Computed values

Calculations on 4H-SiC:Sb (P63mc, [Sb] = 3.0×10²¹ cm⁻³, 6.25% of C sites) (periodic array of neutral dopants, site beside 4 Si (hexagonal), at the undoped r2SCAN lattice, site symmetry 3m, no spin-orbit coupling) with TASK on r2SCAN geometries (remark: not checked against measurements; another form is close in energy, and other methods may prefer it; the valence band edge is ill-defined) yield a theoretical mean energy of the minority-spin Sb p level in the gap (above the valence band edge) of 1.43 eV, a theoretical bottom of the minority-spin Sb p level in the gap (above the valence band edge) of 1.10 eV, a theoretical top of the minority-spin Sb p level in the gap (above the valence band edge) of 1.98 eV, a filling of the minority-spin Sb p level in the gap of 97 % and a share on Sb of the minority-spin Sb p level in the gap of 43 %.